[DFT-LDA] FeRh₂Ge (I4/mmm, no. 139), all spins aligned parallel: density of states N(E) averaged over approximately EF ± 0.4 eV = 0.899 states/eV per atom, DOS spin polarization near EF = -44.84 %, maximum site-projected spin moment = 2.745 Bohr magnetons
[DFT (PBEsol)] Zr₂MnCu (Immm, no. 71), -1.5% (001) biaxial strain: density of states N(E) averaged over approximately EF ± 0.4 eV = 0.868 states/eV per atom, strain energy per atom = 4.679 meV atom⁻¹, mean biaxial stress (tension positive) = -2.882 GPa
[DFT (PBEsol)] LaAuTiO₄ (P4/nmm, no. 129), at 9 GPa: density of states N(E) averaged over approximately EF ± 0.4 eV = 0.090 states/eV per atom
[DFT (PBEsol)] TaCu₃Al₂ (P6₃/mmc, no. 194): density of states N(E) averaged over approximately EF ± 0.4 eV = 0.350 states/eV per atom